DFT results

RPBE//rev-vdW-DF2 predicts that scission of surface-bound HCOOH into surface-bound HCO and OH on Cu(111) has a transition-state level on the energy profile, with the gas-phase reactant as zero of 1.80 eV.
r2SCAN+rVV10//rev-vdW-DF2 predicts that the reaction SiH3F* → SiH3* + F* on Rh(111) (remark: the same calculation in rev-vdW-DF2 missed its lab check; it probably has a faster way to split; only an estimate, as no saddle converged; the slab's lower magnetic state isn't used; a reactant or product has no intact minimum) has a transition-state level on the energy profile, with the gas-phase reactant as zero of -0.25 eV.
rev-vdW-DF2 gives the reaction HBr* → Br* + H* on Si-terminated C54-TiSi2(111) precovered with 18.4 Si per nm² (1.36 nm² cell) (remark: this method missed its lab check on clean surfaces' barriers; the surface itself rearranges; the layer rearranges into a lower form than its reference; the layer is metastable; a lower path, on which other bonds change too, may exist) a transition-state level on the energy profile, with the gas-phase reactant as zero of -0.51 eV.
rev-vdW-DF2 predicts that the reaction AlHF2* → AlF2* + H* on Al/Ir-terminated IrAl(110) (remark: this method missed its lab check) has a transition-state level on the energy profile, with the gas-phase reactant as zero of -2.85 eV.